DFT results

| Formula | Case | Method | Remark | Result |
|---|---|---|---|---|
| SiO2(101) (α-cristobalite, single SiOH: 4.9 nm⁻²) | surface O atom (bonded to Si, and to Hf of the adsorbate; 0.4 Å below the adsorbate-free surface's top heavy atom) beside the adsorbed product of the step Hf-O-H* + HfCl4 → Hf-O-HfCl3* + HCl (earlier: HfCl4 binds at O-H and loses Cl as HCl, then H2O replaces the grafted group's Cl with OH, releasing HCl (three times)), coverage 0.61 per nm² | r2SCAN ΔSCF on r2SCAN+rVV10 geometries | its lab check passed, but had no case like this; the product may have lower forms | core-level O 1s binding energy (from the vacuum level of the adsorbate-free surface, calibrated to one measured line) 537.36 eV; core-level O 1s binding-energy shift (relative to the substrate's own line) -0.61 eV; initial-state part of the O 1s shift (relative to the substrate's own line) 0.00 eV; final-state (screening) part of the O 1s shift (relative to the substrate's own line) -0.61 eV |
| chlorinated monoclinic HfO2(-111), with 2.3 terminal Cl and 6.9 bridging Cl per nm² | - | r2SCAN ΔSCF on r2SCAN+rVV10 geometries | its lab check passed, but had no case like this | core-level O 1s binding energy (interior line, about 6 Å deep, from the vacuum level, calibrated to one measured line) 537.05 eV |
| a-Al2O3 (7.2 OH/nm²) | O atom (bonded to C, and to Al of the surface) of intact adsorbed tBuCOOH, coverage 0.90 per nm² | PBEsol ΔSCF on r2SCAN+rVV10 geometries | one small patch, and a learned potential made the glass; the surface is metastable, as it has a lower form | core-level O 1s binding energy (from the vacuum level of the adsorbate-free surface, calibrated to one measured line) 538.29 eV; core-level O 1s binding-energy shift (relative to the substrate's own line) 2.25 eV |